According to BEEF-vdW, on RPBE's structures, the (0001) facet of LuFe2Co [R-3m, #166] has an energy of adsorption Ead of oxygen at the BEEF-vdW level of -1.40 eV, an energy of adsorption Ead of carbon at the BEEF-vdW level of 0.95 eV and a BEEF-vdW adsorption energy of C relative to that of O of 2.35 eV.
At the r²SCAN level, Bi3Te2S [P-3m1, #164] shows a magnetic moment per atom of 0.00 μB per atom.
At the r²SCAN level, interstitial Ag in HgCd4Te5 [R3m] shows a V(host + one Ag atom) − V(host) of 21.0 Å^3 and a Δμ_tot of the cell upon incorporation of a single Ag atom of 0.00 μ_B.
At the r²SCAN level, the (011) facet of monazite-type strontium selenate shows an E_vac − E_VBM of 7.60 eV.
According to the study of a defect (r²SCAN, against HSE06's band edges), Mo on Zr's site in monoclinic ZrO2 [P21/c] has an E_f(defect) at EF = (EV + EC)/2 for the most favorable chemical potentials of 0.63 eV.
According to r²SCAN, the (010) facet of CaMgO2 (calcium magnesium dioxide) [Pmmn, #59] has an E_surf of 0.77 J m-2.
At the G0W0 with the Bethe-Salpeter equation (from r²SCAN) level, ilmenite-type magnesium metastannate [R-3, #148] (remark: estimated for the indirect exciton, with the direct one at 5.20 eV) shows a calculated Eg^opt (G0W0+BSE) of 4.99 eV. Measurements on MgSnO3 (phase not stated) find an optical gap of 3.38 eV (film, direct allowed, spray-deposited from 1:1 Mg:Sn solution, annealed at 500 C, Tauc plot).
According to r²SCAN, KGdPdO3 [C2/m, #12] has a ΔEf of -2.08 eV atom⁻¹.
At the r²SCAN+rVV10 level, TmAl3(BO3)4 [R32] (remark: 4f levels left out) shows a calculated electronic band gap of 6.39 eV.
At the r²SCAN level, Au in dilute solid solution in Ta2Nb3C4 [C2/m, #12] shows a gold heat of solution of 3.08 eV, an enthalpy of dissolution per Au atom at saturation of 3.08 eV and a relaxation volume of the Au solute of 3.7 Å^3.
According to r²SCAN, the (201) facet of Sc3S4 [C2/m, #12] has a WF of 4.01 eV.
According to RPBE, Nd4Mg7Ge6 [C2/m, #12] (remark: −0.82 eV on another face) has a hydrogen adsorption energy calculated with the RPBE functional of -0.58 eV.